Relaxed structures from a DFT study of these cases:
- an O vacancy with added N near the interface of orthorhombic Hf0.5Zr0.5O2(100) on amorphous Al2O3
- an O vacancy near the interface of orthorhombic Hf0.5Zr0.5O2(100) on amorphous Al2O3

They can include metastable forms and reference structures, such as a clean host or a free molecule. Learned potentials proposed many of the starting structures, and made any amorphous part.

A periodic cell (Al54Hf25NO180Zr25, charge +4, net moment 1 μB), relaxed in r2SCAN:
285
Lattice="11.3069 0 0 0.0483 11.343 0 0 0 24.4208" pbc="T T T"
O 6.213 1.624 0.089
O 7.128 4.026 0.055
O 3.641 8.182 0.108
O 7.552 8.687 0.099
O 4.489 10.787 0.101
O 1.404 3.406 0.187
O 4.673 4.514 0.199
O 8.767 6.16 0.212
O 10.069 10.121 0.354
O 8.942 2.173 0.461
O 11.037 6.462 0.462
O 1.791 10.975 0.528
Zr 6.428 11.119 0.922
Zr 1.913 1.63 1.137
Zr 4.151 6.399 1.054
Zr 8.874 4.224 1.167
Zr 11.074 8.469 1.27
Hf 5.528 3.055 1.444
Hf 9.868 0.639 1.522
Hf 1.091 5.039 1.456
Hf 7.526 7.252 1.523
Hf 3.259 9.737 1.454
O 3.788 1.837 1.808
O 8.178 10.949 1.965
O 10.657 4.035 2.065
O 1.547 8.602 2.054
O 5.903 6.204 2.239
O 9.442 7.925 2.416
O 0.4 1.141 2.497
O 2.812 5.638 2.531
O 5.091 10.222 2.479
O 7.302 3.419 2.55
O 6.067 1.226 2.679
O 3.855 8.012 2.729
O 1.627 3.405 2.787
O 8.353 5.683 2.779
O 10.612 10.229 2.8
O 0.367 6.398 3.071
O 7.095 8.549 3.107
O 2.643 10.958 3.109
O 9.385 1.772 3.195
O 4.878 3.946 3.212
Zr 4.352 0.66 3.701
Zr 8.805 9.687 3.692
Zr 11.138 2.896 3.783
Zr 2.107 7.435 3.774
Zr 6.576 5.145 3.854
Hf 7.545 1.86 4.048
Hf 3.075 4.095 4.107
Hf 9.87 6.387 4.053
Hf 5.311 8.68 4.082
Hf 0.811 10.912 4.078
O 3.165 2.031 4.63
O 9.989 4.356 4.643
O 0.933 8.873 4.629
O 7.697 11.129 4.614
O 5.435 6.639 4.697
O 0.146 1.288 5.13
O 2.402 5.837 5.121
O 9.201 8.114 5.081
O 4.673 10.413 5.141
O 6.929 3.548 5.176
O 5.788 1.327 5.344
O 1.292 3.566 5.397
O 8.082 5.855 5.373
O 3.535 8.153 5.374
O 10.34 10.395 5.377
O 8.841 2.046 5.802
O 4.334 4.311 5.835
O 11.121 6.59 5.793
O 6.601 8.871 5.812
O 2.067 11.084 5.844
Zr 1.943 1.802 6.389
Zr 8.738 4.106 6.381
Zr 4.218 6.391 6.386
Zr 10.998 8.651 6.353
Zr 6.497 10.927 6.362
Hf 9.976 0.639 6.683
Hf 5.487 2.895 6.707
Hf 0.959 5.166 6.69
Hf 7.748 7.442 6.69
Hf 3.256 9.716 6.738
O 6.07 6.285 7.246
O 3.783 1.719 7.3
O 10.572 4.024 7.286
O 1.525 8.601 7.292
O 8.321 10.825 7.272
O 0.445 1.122 7.739
O 7.245 3.441 7.745
O 2.718 5.678 7.7
O 9.511 7.972 7.752
O 5.051 10.222 7.85
O 6.154 1.175 7.995
O 1.605 3.402 8.026
O 8.44 5.693 7.993
O 3.906 7.97 7.992
O 10.653 10.208 7.988
O 9.392 1.811 8.443
O 4.893 4.009 8.479
O 0.36 6.302 8.457
O 7.153 8.527 8.481
O 2.686 10.805 8.549
Zr 4.394 0.624 9.02
Zr 11.082 2.919 9.005
Zr 6.602 5.199 8.985
Zr 2.104 7.401 8.964
Zr 8.858 9.724 9.003
Hf 7.584 1.948 9.337
Hf 3.083 4.035 9.316
Hf 9.866 6.416 9.324
Hf 0.787 10.853 9.26
Hf 5.358 8.629 9.392
O 3.182 1.995 9.911
O 5.382 6.596 9.856
O 0.916 8.818 9.949
O 7.753 11.232 9.887
O 10.05 4.413 10.005
O 2.442 5.747 10.217
O 0.131 1.236 10.294
O 7.034 3.657 10.328
O 9.255 8.149 10.418
O 8.047 5.945 10.561
O 3.485 8.085 10.618
O 10.323 10.448 10.613
O 5.767 1.42 10.657
O 1.278 3.524 10.69
O 4.697 10.386 10.662
O 8.861 2.087 11.126
O 6.725 8.942 11.063
O 4.338 4.232 11.239
O 11.051 6.659 11.237
O 1.938 10.94 11.221
Zr 1.861 1.643 11.466
Zr 4.079 6.274 11.578
Zr 10.996 8.754 11.611
Zr 6.661 10.984 11.573
Zr 8.599 4.201 11.659
Hf 0.767 5.077 11.888
Hf 7.829 7.416 11.907
Hf 10.05 0.757 12.035
Hf 3.176 9.574 11.957
Hf 5.299 2.727 12.253
O 5.91 6.737 12.423
O 8.511 10.83 12.622
O 3.382 1.927 12.739
O 10.415 4.149 12.672
O 2.312 6.034 12.675
O 1.426 8.62 12.826
O 0.422 1.671 12.909
O 7.1 3.361 12.98
O 8.277 5.801 13.149
O 6.006 0.835 13.166
O 9.442 8.211 13.209
O 3.836 7.794 13.335
O 10.974 10.384 13.272
N 6.177 9.637 13.55
O 1.358 3.936 13.815
O 6.889 8.623 13.756
O 9.473 1.947 13.857
O 3.087 10.34 13.867
Al 10.984 2.995 13.95
Al 5.409 7.369 14.047
Al 9.326 9.934 14.019
Al 2.825 2.883 14.131
O 4.403 3.687 14.134
Al 2.116 7.156 14.072
Al 1.269 9.913 14.245
Al 7.956 2.652 14.342
O 0.306 6.438 14.514
Al 6.476 0.187 14.774
Al 7.713 5.59 14.808
Al 10.118 7.375 14.764
O 5.921 5.864 14.863
Al 4.115 9.796 15.243
O 8.048 10.544 15.182
Al 4.422 4.973 15.291
O 2.796 5.781 15.258
O 1.825 8.449 15.309
O 7.024 1.701 15.425
O 8.191 4.031 15.423
Al 0.997 4.976 15.408
O 10.288 9.043 15.424
O 2.208 2.22 15.534
O 5.139 8.31 15.55
O 10.858 3.855 15.595
O 8.826 6.645 15.71
O 0.893 10.991 15.651
O 5.156 11.139 15.792
Al 1.655 0.995 16.548
Al 9.441 3.88 16.712
O 3.22 9.965 16.719
Al 11.142 9.997 16.665
Al 8.277 10.244 16.93
O 4.388 4.779 17.029
Al 7.36 1.914 17.129
Al 6.086 8.085 17.091
Al 2.269 8.583 17.056
O 1.214 5.24 17.228
O 9.109 2.233 17.305
O 7.833 8.589 17.292
O 6.63 6.396 17.436
O 9.86 10.836 17.457
Al 4.385 11.06 17.543
Al 2.94 5.607 17.637
O 7.309 0.219 17.689
Al 8.556 6.861 17.688
O 2.863 0.787 17.83
O 0.453 1.334 17.8
O 6.484 3.184 17.782
O 3.183 7.328 17.812
Al 5.941 4.79 17.923
O 0.791 9.155 17.865
O 9.044 5.056 17.963
O 5.358 9.416 17.952
O 10.342 7.165 18.231
Al 10.09 1.107 18.333
Al 0.215 5.861 18.58
O 5.114 0.347 19.002
Al 1.679 1.113 19.186
Al 0.055 8.325 19.322
Al 6.929 0.11 19.422
O 3.138 5.347 19.412
O 1.239 6.994 19.475
Al 5.034 9.203 19.644
O 5.878 4.894 19.676
O 8 6.797 19.687
O 10.232 2.163 19.804
O 1.711 2.86 19.77
O 10.875 4.764 19.789
Al 3.084 7.239 19.834
O 8.872 0.215 19.881
Al 9.063 5.129 19.945
O 5.028 7.465 19.882
O 3.253 9.187 19.878
O 0.559 11.193 19.987
O 9.834 8.913 20.12
O 8.126 3.712 20.311
Al 3.09 3.866 20.317
Al 6.33 6.423 20.332
O 6.454 10.039 20.343
O 6.863 1.615 20.356
O 4.484 2.824 20.373
Al 0.12 3.235 20.427
O 2.796 0.531 20.493
Al 4.47 1.076 20.455
Al 6.298 3.356 20.517
Al 8.634 2.005 20.625
Al 10.283 10.591 20.646
Al 2.068 10.242 20.749
O 0.833 8.935 20.974
Al 8.909 7.714 21.129
O 9.305 5.993 21.552
O 3.042 7.174 21.829
O 5.018 0.298 21.971
O 2.551 4.3 21.996
O 7.736 8.723 22.023
O 0.243 2.786 22.135
O 6.419 6.256 22.076
Al 6.34 10.312 22.096
O 6.258 3.51 22.309
O 8.759 2.055 22.391
O 0.467 6.352 22.447
Al 0.27 8.12 22.412
O 2.767 10.111 22.437
O 10.297 10.59 22.395
O 5.299 8.911 22.545
Al 2.129 5.905 22.666
Al 3.598 8.572 22.801
Al 1.808 2.983 22.942
O 9.862 8.001 22.851
Al 3.656 0.148 23.103
Al 6.59 7.794 23.097
Al 10.075 5.975 23.219
O 2.735 1.594 23.409
Al 7.342 2.508 23.418
Al 10.203 2.474 23.389
Al 6.046 4.983 23.387
Al 8.848 9.59 23.38
O 7.441 10.884 23.388
O 10.017 4.219 23.764
Al 0.258 10.705 23.789
O 0.788 8.933 23.851
O 11.149 1.119 24.231
O 2.334 5.889 24.418
O 5.99 6.685 24.351

A periodic cell (Al54Hf25NO180Zr25, charge +3), relaxed in r2SCAN:
285
Lattice="11.3069 0 0 0.0483 11.343 0 0 0 24.4208" pbc="T T T"
O 6.204 1.584 0.096
O 7.103 3.965 0.08
O 8.614 6.136 0.146
O 3.623 8.19 0.104
O 7.497 8.721 0.108
O 4.492 10.768 0.086
O 1.396 3.41 0.178
O 4.687 4.481 0.211
O 8.937 2.175 0.448
O 10.073 10.098 0.366
O 11.121 6.459 0.512
O 1.804 10.99 0.528
Zr 6.422 11.084 0.921
Zr 4.138 6.388 1.034
Zr 1.907 1.645 1.139
Zr 8.863 4.276 1.133
Zr 11.09 8.338 1.209
Hf 5.538 3.04 1.444
Hf 1.071 5.075 1.406
Hf 3.241 9.736 1.447
Hf 9.864 0.629 1.525
Hf 7.532 7.23 1.483
O 3.784 1.816 1.814
O 8.167 10.951 1.963
O 10.645 4.034 2.06
O 1.536 8.603 2.056
O 5.915 6.184 2.22
O 9.431 7.935 2.407
O 0.399 1.146 2.493
O 2.787 5.647 2.522
O 5.074 10.223 2.475
O 7.302 3.421 2.565
O 6.065 1.217 2.693
O 3.854 8.007 2.724
O 1.624 3.398 2.781
O 8.36 5.685 2.779
O 10.575 10.278 2.834
O 0.362 6.407 3.099
O 7.081 8.549 3.102
O 2.633 10.948 3.122
O 9.379 1.77 3.198
O 4.867 3.942 3.212
Zr 4.339 0.659 3.694
Zr 8.79 9.68 3.672
Zr 11.13 2.907 3.758
Zr 6.576 5.142 3.836
Zr 2.101 7.441 3.762
Hf 7.542 1.862 4.044
Hf 9.864 6.396 4.043
Hf 3.059 4.101 4.088
Hf 5.308 8.678 4.065
Hf 0.791 10.913 4.07
O 3.158 2.033 4.632
O 0.927 8.876 4.639
O 7.695 11.13 4.619
O 9.985 4.362 4.651
O 5.424 6.633 4.69
O 0.138 1.293 5.128
O 2.398 5.84 5.121
O 9.196 8.117 5.082
O 4.669 10.412 5.138
O 6.92 3.55 5.183
O 5.78 1.328 5.356
O 1.283 3.573 5.394
O 8.069 5.856 5.37
O 3.527 8.154 5.376
O 10.34 10.395 5.403
O 8.833 2.05 5.81
O 4.32 4.308 5.841
O 11.109 6.592 5.809
O 6.595 8.871 5.806
O 2.063 11.091 5.853
Zr 1.936 1.806 6.372
Zr 8.731 4.11 6.37
Zr 4.213 6.389 6.371
Zr 10.993 8.654 6.354
Zr 6.494 10.925 6.35
Hf 9.971 0.642 6.677
Hf 5.482 2.899 6.705
Hf 0.953 5.17 6.679
Hf 7.747 7.446 6.675
Hf 3.252 9.719 6.727
O 3.773 1.728 7.307
O 10.564 4.033 7.293
O 6.063 6.288 7.251
O 1.519 8.61 7.305
O 8.312 10.836 7.277
O 0.436 1.128 7.74
O 2.71 5.679 7.702
O 7.238 3.445 7.754
O 9.507 7.97 7.753
O 5.041 10.227 7.844
O 6.142 1.183 8.015
O 1.599 3.406 8.027
O 8.438 5.693 7.993
O 3.901 7.967 7.993
O 10.639 10.21 8.003
O 7.147 8.531 8.449
O 9.386 1.822 8.452
O 4.888 4.019 8.491
O 0.364 6.303 8.474
O 2.68 10.815 8.551
Zr 4.38 0.63 9.013
Zr 11.071 2.928 8.999
Zr 6.6 5.205 8.982
Zr 2.105 7.406 8.962
Zr 8.833 9.732 9.003
Hf 7.582 1.947 9.345
Hf 3.071 4.051 9.298
Hf 9.86 6.424 9.314
Hf 0.777 10.866 9.252
Hf 5.362 8.634 9.377
O 3.191 2.018 9.92
O 5.389 6.6 9.88
O 7.76 11.243 9.892
O 10.047 4.422 10.02
O 0.928 8.828 9.964
O 2.469 5.759 10.223
O 0.131 1.25 10.293
O 7.028 3.661 10.342
O 9.27 8.155 10.414
O 8.042 5.96 10.558
O 3.491 8.092 10.632
O 4.688 10.391 10.643
O 10.329 10.456 10.621
O 5.759 1.42 10.702
O 1.276 3.544 10.693
O 6.755 8.942 10.982
O 8.866 2.096 11.139
O 1.936 10.963 11.209
O 4.362 4.254 11.275
O 11.045 6.661 11.253
Zr 1.858 1.664 11.459
Zr 4.076 6.296 11.591
Zr 11.002 8.758 11.607
Zr 6.636 10.978 11.591
Zr 8.597 4.215 11.655
Hf 0.747 5.077 11.905
Hf 7.831 7.449 11.895
Hf 3.159 9.602 11.94
Hf 10.045 0.751 12.032
Hf 5.295 2.752 12.251
O 5.931 6.777 12.462
O 8.508 10.825 12.625
O 3.395 1.917 12.734
O 10.41 4.134 12.692
O 2.304 6.026 12.678
O 1.435 8.613 12.811
O 0.427 1.656 12.91
O 7.104 3.348 12.994
O 8.273 5.802 13.143
O 6.06 0.796 13.236
O 9.389 8.215 13.226
O 10.97 10.36 13.275
O 3.834 7.763 13.379
N 5.808 9.693 13.357
O 6.624 8.749 13.538
O 1.369 3.912 13.825
O 3.059 10.348 13.846
O 9.488 1.922 13.876
Al 10.995 2.974 13.959
Al 9.313 9.929 14.015
Al 2.831 2.852 14.139
Al 2.102 7.151 14.07
Al 5.407 7.357 14.109
O 4.404 3.662 14.154
Al 1.278 9.904 14.247
Al 7.989 2.666 14.348
O 0.281 6.411 14.493
Al 7.718 5.585 14.807
Al 10.104 7.372 14.767
Al 6.52 0.243 14.857
O 5.921 5.831 14.875
Al 4.255 9.825 15.121
O 7.994 10.481 15.175
Al 4.414 4.953 15.303
O 2.789 5.772 15.259
O 1.744 8.423 15.302
O 8.233 4.043 15.423
Al 0.996 4.969 15.408
O 10.252 9.038 15.434
O 7.081 1.739 15.468
O 2.233 2.176 15.542
O 10.879 3.829 15.604
O 5.209 8.307 15.584
O 0.879 10.976 15.646
O 8.807 6.656 15.713
O 5.196 11.178 15.821
Al 1.655 0.956 16.549
O 3.277 9.938 16.587
Al 9.468 3.875 16.727
Al 11.145 9.97 16.662
Al 8.286 10.223 16.935
O 4.378 4.777 17.04
Al 2.299 8.598 17.009
Al 6.096 8.075 17.129
Al 7.387 1.927 17.175
O 1.207 5.243 17.225
O 9.129 2.237 17.338
O 7.839 8.582 17.337
O 9.868 10.827 17.445
O 6.639 6.385 17.456
Al 4.384 11.013 17.529
Al 2.931 5.619 17.637
O 7.327 0.215 17.684
Al 8.567 6.856 17.71
O 2.843 0.7 17.835
O 0.458 1.329 17.796
O 6.492 3.2 17.783
O 3.19 7.337 17.794
Al 5.929 4.793 17.941
O 0.83 9.167 17.86
O 9.095 5.065 17.967
O 5.353 9.411 17.97
O 10.355 7.192 18.218
Al 10.103 1.088 18.356
Al 0.205 5.868 18.576
O 5.118 0.344 18.988
Al 1.675 1.101 19.185
Al 0.078 8.335 19.32
Al 6.933 0.108 19.417
O 3.147 5.351 19.406
O 1.249 6.994 19.461
O 5.878 4.888 19.692
O 8.021 6.783 19.697
Al 5.046 9.201 19.666
O 10.253 2.168 19.812
O 1.722 2.857 19.754
O 10.893 4.774 19.804
Al 3.09 7.243 19.833
O 8.897 0.216 19.866
O 5.047 7.459 19.873
O 3.264 9.189 19.873
Al 9.086 5.137 19.989
O 0.557 11.188 19.983
O 9.849 8.902 20.136
O 6.887 1.619 20.334
O 8.14 3.718 20.313
Al 3.101 3.864 20.307
Al 6.345 6.415 20.343
O 6.475 10.039 20.345
Al 4.469 1.071 20.443
O 4.494 2.819 20.367
Al 0.14 3.242 20.436
O 2.795 0.534 20.491
Al 6.311 3.353 20.535
Al 8.654 2.011 20.628
Al 10.29 10.584 20.659
Al 2.079 10.242 20.752
O 0.846 8.935 20.971
Al 8.926 7.707 21.153
O 9.325 6.003 21.582
O 3.052 7.181 21.81
O 5.025 0.298 21.958
O 2.554 4.3 21.974
O 7.751 8.71 22.037
O 0.255 2.787 22.14
O 6.441 6.239 22.08
Al 6.348 10.313 22.098
O 6.282 3.489 22.321
O 8.778 2.055 22.388
O 0.476 6.359 22.438
Al 0.286 8.116 22.414
O 2.787 10.116 22.425
O 10.297 10.587 22.403
O 5.304 8.903 22.517
Al 2.135 5.909 22.648
Al 3.603 8.574 22.802
Al 1.822 2.992 22.942
O 9.88 8.004 22.905
Al 3.664 0.153 23.103
Al 6.587 7.781 23.097
Al 10.067 6.012 23.297
O 2.751 1.605 23.404
Al 7.363 2.466 23.448
Al 10.212 2.482 23.403
Al 6.064 4.967 23.407
Al 8.852 9.598 23.401
O 7.456 10.897 23.37
O 10.036 4.233 23.776
O 0.823 8.953 23.83
Al 0.254 10.695 23.813
O 11.148 1.115 24.238
O 5.918 6.691 24.325
O 2.408 5.849 24.378

A periodic cell (Al54Hf25NO180Zr25, charge -3), relaxed in r2SCAN:
285
Lattice="11.3069 0 0 0.0483 11.343 0 0 0 24.4208" pbc="T T T"
O 7.117 3.975 0.013
O 6.183 1.612 0.06
O 1.387 3.421 0.146
O 3.618 8.191 0.11
O 7.537 8.679 0.097
O 4.487 10.779 0.086
O 4.69 4.487 0.204
O 8.628 6.12 0.159
O 10.084 10.082 0.375
O 8.982 2.177 0.496
O 11.131 6.465 0.506
O 1.819 10.996 0.509
Zr 6.415 11.13 0.967
Zr 1.907 1.668 1.142
Zr 4.144 6.4 1.063
Zr 8.86 4.252 1.161
Zr 11.103 8.332 1.249
Hf 1.076 5.079 1.424
Hf 5.537 3.053 1.454
Hf 7.556 7.219 1.513
Hf 3.259 9.744 1.471
Hf 9.876 0.619 1.561
O 3.791 1.833 1.768
O 8.175 10.946 1.945
O 10.658 4.041 2.053
O 1.562 8.596 2.056
O 5.941 6.153 2.206
O 9.446 7.921 2.414
O 0.425 1.135 2.5
O 7.312 3.416 2.546
O 2.802 5.645 2.524
O 5.1 10.221 2.463
O 6.073 1.228 2.671
O 3.882 8.004 2.721
O 1.641 3.402 2.759
O 8.376 5.675 2.79
O 10.583 10.27 2.852
O 0.379 6.411 3.088
O 7.096 8.54 3.097
O 2.647 10.94 3.114
O 9.395 1.764 3.21
O 4.872 3.939 3.203
Zr 4.357 0.645 3.737
Zr 8.81 9.656 3.735
Zr 11.159 2.893 3.795
Zr 2.128 7.438 3.805
Zr 6.591 5.13 3.88
Hf 7.559 1.838 4.086
Hf 3.074 4.086 4.125
Hf 9.89 6.363 4.091
Hf 5.335 8.66 4.107
Hf 0.81 10.898 4.117
O 3.155 2.033 4.598
O 9.989 4.333 4.639
O 0.941 8.86 4.637
O 7.7 11.121 4.595
O 5.434 6.617 4.678
O 0.15 1.284 5.138
O 2.418 5.83 5.136
O 9.225 8.093 5.092
O 4.687 10.396 5.121
O 6.943 3.53 5.186
O 5.793 1.316 5.34
O 1.3 3.571 5.384
O 8.097 5.836 5.374
O 3.569 8.134 5.386
O 10.365 10.378 5.421
O 8.846 1.999 5.826
O 4.372 4.289 5.821
O 11.139 6.552 5.808
O 6.646 8.836 5.786
O 2.098 11.07 5.827
Zr 1.947 1.792 6.415
Zr 8.744 4.074 6.429
Zr 4.225 6.36 6.423
Zr 11.012 8.633 6.424
Zr 6.494 10.901 6.404
Hf 0.967 5.137 6.745
Hf 7.763 7.409 6.728
Hf 9.966 0.591 6.756
Hf 5.497 2.86 6.757
Hf 3.248 9.687 6.774
O 6.09 6.239 7.248
O 3.804 1.698 7.269
O 10.597 3.98 7.29
O 1.556 8.538 7.291
O 8.335 10.787 7.297
O 2.756 5.606 7.735
O 0.466 1.066 7.766
O 7.273 3.374 7.786
O 9.535 7.906 7.768
O 5.065 10.146 7.805
O 6.177 1.121 8.02
O 1.626 3.36 8.043
O 8.467 5.638 7.997
O 10.669 10.158 8.049
O 3.905 7.927 8.05
O 7.163 8.48 8.447
O 9.395 1.76 8.489
O 4.907 3.971 8.473
O 0.395 6.283 8.466
O 2.679 10.801 8.491
Zr 4.393 0.565 9.028
Zr 11.108 2.853 9.046
Zr 6.624 5.149 9.018
Zr 2.134 7.363 9.046
Zr 8.813 9.701 9.101
Hf 0.817 10.852 9.315
Hf 7.597 1.834 9.437
Hf 3.106 4.014 9.352
Hf 9.885 6.396 9.352
Hf 5.395 8.542 9.442
O 3.193 1.968 9.922
O 5.379 6.503 9.858
O 10.092 4.376 10.017
O 1.02 8.835 9.957
O 7.73 11.179 9.976
O 2.477 5.726 10.272
O 0.174 1.211 10.363
O 6.986 3.573 10.4
O 9.353 8.112 10.439
O 4.747 10.318 10.482
O 8.079 5.893 10.555
O 5.731 1.337 10.717
O 1.326 3.49 10.714
O 10.35 10.425 10.655
O 3.599 8.027 10.81
O 6.864 8.889 10.964
O 8.896 2.035 11.179
O 4.371 4.217 11.184
O 11.15 6.624 11.176
O 2.14 10.999 11.18
Zr 1.912 1.62 11.562
Zr 8.633 4.171 11.66
Zr 4.132 6.202 11.742
Zr 11.123 8.752 11.662
Zr 6.476 10.813 11.759
Hf 0.775 5.044 11.876
Hf 7.923 7.434 11.977
Hf 10.039 0.619 12.144
Hf 3.403 9.647 12.065
Hf 5.391 2.748 12.168
O 5.959 6.866 12.354
O 10.449 4.104 12.669
O 2.268 5.964 12.726
O 8.479 10.699 12.706
O 3.473 2.052 12.799
O 1.628 8.531 12.839
O 0.394 1.626 12.966
O 7.107 3.448 12.997
O 8.408 5.735 13.114
O 11.162 10.345 13.126
O 6.171 0.983 13.217
O 9.749 8.11 13.154
N 5.182 9.73 13.187
O 7.481 8.283 13.845
O 9.423 1.966 13.926
O 1.343 3.881 13.91
O 3.964 7.14 13.853
Al 5.706 7.863 13.915
O 2.86 10.511 13.913
Al 10.964 2.962 13.951
O 4.364 4.084 14.03
Al 2.075 7.114 14.113
Al 8.729 9.553 14.074
Al 2.948 3.048 14.194
Al 1.237 9.932 14.206
Al 7.914 2.727 14.366
O 0.278 6.368 14.509
Al 6.413 0.326 14.822
Al 7.768 5.745 14.754
Al 10.194 7.396 14.77
O 6.097 6.16 14.861
Al 4.275 9.985 14.947
Al 4.434 5.543 15.028
O 1.556 8.438 15.317
O 7.827 10.589 15.272
O 8.128 4.139 15.428
Al 0.921 4.944 15.439
O 10.052 9.094 15.441
O 6.995 1.818 15.508
O 2.597 5.773 15.456
O 5.354 8.577 15.536
O 2.436 2.199 15.57
O 10.804 3.827 15.611
O 0.805 11.021 15.652
O 5.04 0.018 15.823
O 8.972 6.611 15.784
Al 1.703 0.973 16.47
O 3.282 9.924 16.499
Al 11.053 10.002 16.603
Al 9.379 4.001 16.675
O 4.473 5.072 16.837
Al 6.173 8.173 17.016
Al 2.225 8.668 16.952
Al 8.25 10.333 16.96
Al 7.303 2.008 17.196
O 9.06 2.35 17.294
O 1.101 5.181 17.288
Al 2.885 5.658 17.403
O 7.905 8.667 17.365
O 6.696 6.503 17.493
O 9.851 10.944 17.466
Al 4.361 10.997 17.472
O 0.501 1.456 17.721
Al 8.581 6.899 17.689
O 7.327 0.312 17.771
O 2.794 0.629 17.834
Al 5.909 4.908 17.845
O 3.041 7.381 17.78
O 0.737 9.199 17.837
O 6.41 3.254 17.888
O 9.019 5.088 18.018
O 5.366 9.428 17.95
Al 10.147 1.253 18.16
O 10.341 7.169 18.291
Al 0.198 5.847 18.64
O 5.061 0.319 18.989
Al 1.653 1.09 19.151
O 3.102 5.334 19.259
Al 0.053 8.351 19.32
Al 6.885 0.102 19.471
O 1.203 6.994 19.533
O 5.845 4.962 19.637
Al 4.983 9.22 19.619
O 1.655 2.838 19.75
O 7.995 6.822 19.743
Al 3.048 7.229 19.73
O 10.168 2.086 19.762
O 10.837 4.727 19.828
O 3.206 9.208 19.826
O 4.974 7.482 19.869
Al 9.031 5.143 19.982
O 0.522 11.207 19.963
O 8.711 0.15 20.111
O 9.835 8.919 20.147
Al 3.028 3.891 20.226
O 6.774 1.647 20.345
O 4.426 2.846 20.305
O 8.106 3.699 20.306
Al 6.306 6.471 20.32
Al 4.446 1.092 20.437
Al 0.058 3.175 20.415
Al 6.251 3.4 20.425
O 6.386 10.024 20.366
O 2.766 0.55 20.488
Al 8.567 1.963 20.638
Al 2.056 10.254 20.742
Al 10.236 10.614 20.666
O 0.827 8.961 20.98
Al 8.912 7.71 21.159
O 9.307 5.996 21.592
O 3.038 7.178 21.807
O 2.491 4.305 21.921
O 4.999 0.316 21.965
O 7.739 8.725 22.034
O 0.193 2.737 22.119
O 6.413 6.27 22.061
Al 6.321 10.31 22.117
O 6.197 3.543 22.248
O 8.713 2.08 22.404
O 0.464 6.363 22.44
Al 0.277 8.123 22.415
O 2.792 10.11 22.407
O 10.312 10.594 22.415
Al 2.124 5.912 22.647
O 5.295 8.903 22.556
Al 3.591 8.561 22.807
Al 1.773 2.985 22.905
O 9.869 8.008 22.888
Al 3.641 0.152 23.114
Al 6.593 7.789 23.109
Al 10.06 6.001 23.311
O 2.726 1.613 23.36
Al 7.247 2.516 23.36
Al 10.163 2.466 23.436
Al 6.037 4.997 23.394
Al 8.845 9.597 23.417
O 7.438 10.883 23.386
O 10.038 4.224 23.77
O 0.824 8.945 23.832
Al 0.257 10.688 23.829
O 11.145 1.106 24.239
O 5.911 6.692 24.317
O 2.417 5.846 24.372
